{"compound": "zinc-blende-type ZnO alloyed with Sn, with cation-site fractions of 4.17% Sn and 4.17% compensating vacancies", "system": "unstressed, disorder represented by a single Zn44Sn2O48 quasirandom cell", "method": "DFT (r2SCAN)", "remark": "not checked against measurements", "relative energy with respect to the wurtzite phase [meV per formula unit]": 26.1}
{"compound": "zinc-blende-type ZnO alloyed with Li and Ga at cation fractions of 25% and 25%, respectively", "system": "unstressed, disorder represented by a single Zn24Li12Ga12O48 quasirandom cell", "method": "DFT (r2SCAN)", "remark": "not checked against measurements", "relative energy with respect to the wurtzite phase [meV per formula unit]": 15.5}
{"compound": "GaN:Ca (layered hexagonal, planarity enforced, Ca = 18.8% of cations, compensating V_N = 6.25% of N sites)", "system": "unstressed, disorder represented by a single Ga39Ca9N45 quasirandom cell", "method": "DFT (LDA)", "remark": "not checked against measurements", "relative energy with respect to the wurtzite phase [meV per formula unit]": 280.6}
{"compound": "AlN in the zinc blende structure with calcium occupying 6.25% of the cation sites and compensating vacancies at 2.08% of the nitrogen sites", "system": "unstressed, disorder represented by a single Al45Ca3N47 quasirandom cell", "method": "DFT (LDA)", "remark": "not checked against measurements", "relative energy with respect to the wurtzite phase [meV per formula unit]": 55.5}
{"compound": "cubic rocksalt (B1) ZnS with 41.7% cadmium substitution on the cation sublattice", "system": "unstressed, disorder represented by a single Zn28Cd20S48 quasirandom cell", "method": "r²SCAN+rVV10", "remark": "this method missed its lab check", "relative energy with respect to the wurtzite phase [meV per formula unit]": 343.1}
{"compound": "(Mg, Hf) co-doped layered hexagonal Al0.67Sc0.33N with 4.17% Mg and 4.17% Hf on the cation sites, layers held flat", "system": "unstressed, disorder represented by a single Al28Sc16Hf2Mg2N48 quasirandom cell", "method": "DFT (LDA)", "remark": "not checked against measurements", "relative energy with respect to the wurtzite phase [meV per formula unit]": 6.2}
{"compound": "zincblende Al0.67Sc0.33N with 2.08% of the cations replaced by Zn and 2.08% of the anions by O", "system": "unstressed, disorder represented by a single Al31Sc16ZnN47O quasirandom cell", "method": "DFT (r2SCAN)", "remark": "not checked against measurements", "relative energy with respect to the wurtzite phase [meV per formula unit]": 102.2}
{"compound": "rock salt GaN with Li on 12.5% of the cation sites and Zr on 25% of the cation sites", "system": "stress-free, one quasi-random Ga30Zr12Li6N48 cell", "method": "DFT (r2SCAN)", "remark": "the same calculation in r2SCAN+rVV10 missed its lab check", "relative energy with respect to the wurtzite phase [meV per formula unit]": 316.9}
{"compound": "rock salt-type AlN:Mg,Zr (12.5% Mg, 12.5% Zr, relative to all cations)", "system": "unstressed, disorder represented by a single Al36Mg6Zr6N48 quasirandom cell", "method": "DFT (LDA)", "remark": "the same calculation in r2SCAN+rVV10 missed its lab check", "relative energy with respect to the wurtzite phase [meV per formula unit]": 59.3}
{"compound": "(Ca, Si) co-doped layered hexagonal Al0.67Sc0.33N with 2.08% Ca and 2.08% Si on the cation sites, layers held flat", "system": "unstressed, disorder represented by a single Al30Sc16SiCaN48 quasirandom cell", "method": "HSE06 on r²SCAN+rVV10 geometries", "remark": "not checked against measurements", "relative energy with respect to the wurtzite phase [meV per formula unit]": 81.9}
{"compound": "zinc-blende-type GaN alloyed with Li and P at cation fractions of 8.33% and 8.33%, respectively", "system": "unstressed, disorder represented by a single Ga40Li4P4N48 quasirandom cell", "method": "DFT (PBEsol)", "remark": "not checked against measurements", "relative energy with respect to the wurtzite phase [meV per formula unit]": -60.0}
{"compound": "rock salt-type GaN:Zn,Sn (16.7% Zn, 16.7% Sn, relative to all cations)", "system": "unstressed, disorder represented by a single Ga32Zn8Sn8N48 quasirandom cell", "method": "DFT (LDA)", "remark": "the same calculation in r2SCAN+rVV10 missed its lab check", "relative energy with respect to the wurtzite phase [meV per formula unit]": 689.0}
{"compound": "zinc blende ZnO with Sc on 12.5% of the cation sites and compensating vacancies on 6.25% of the cation sites", "system": "stress-free, one quasi-random Zn39Sc6O48 cell", "method": "DFT (r2SCAN)", "remark": "not checked against measurements", "relative energy with respect to the wurtzite phase [meV per formula unit]": 34.6}
{"compound": "rock salt-type AlN:Ga,La (4.17% Ga, 4.17% La, relative to all cations)", "system": "unstressed, disorder represented by a single Al44Ga2La2N48 quasirandom cell", "method": "DFT (LDA)", "remark": "the same calculation in r2SCAN+rVV10 missed its lab check", "relative energy with respect to the wurtzite phase [meV per formula unit]": 329.8}
{"compound": "zinc-blende-type GaN alloyed with Zn and Sn at cation fractions of 8.33% and 8.33%, respectively", "system": "unstressed, disorder represented by a single Ga40Zn4Sn4N48 quasirandom cell", "method": "r²SCAN+rVV10", "remark": "not checked against measurements", "relative energy with respect to the wurtzite phase [meV per formula unit]": -1.0}